Calculated properties

Compound  Space group  System  Method  Remark  Result
Zr<sub>2</sub>Fe<sub>2</sub>Sn  Cmmm, no. 65  -  MACE-MPA-0 (machine-learned potential)  without LO-TO splitting  ω<sub>max</sub>(Γ) 192 cm-1
LaAgCuGa<sub>3</sub>  P-6m2, no. 187  -  PBEsol  -  bulk modulus K 94 GPa
magnesium carbodiimide  P6<sub>3</sub>/mmc, no. 194  +6.75% [1-100]/[0001] shear strain  r²SCAN  without LO-TO splitting  ω<sub>max</sub>(Γ) 2282 cm-1
La3CaMg2  P4/mmm  -  AM05  -  formation energy per atom -0.04 eV/atom